First-principles data

bare Pt(111), surface Pt atom (bonded to 9 Pt, and to C of the adsorbate; 0.2 Å above the adsorbate-free surface's top heavy atom; one of 2 alike) beside the adsorbed product of the step ZnEt* → Zn* + Et* (earlier: ZnEt2 dissociates at its bond to Et), coverage 0.94 per nm² | r2SCAN ΔSCF on r2SCAN+rVV10 geometries (remark: its lab check passed, but had no case like this; the program warned about the relaxation's electronic state; the product may have lower forms) | core-level Pt 4f7/2 binding energy (from the Fermi level, calibrated to one measured line): 71.53 eV | core-level Pt 4f7/2 binding-energy shift (relative to the substrate's own line): 0.46 eV | initial-state part of the Pt 4f7/2 shift (relative to the substrate's own line): 0.00 eV | final-state (screening) part of the Pt 4f7/2 shift (relative to the substrate's own line): 0.46 eV